Simulation summary

1. Re3Se4Br (space group P21/c), gap: G0W0, wavelength: 589, thickness: 500: r2SCAN+rVV10 calculated Kane parameter Ep for the transition across the lowest direct bandgap 0.00 eV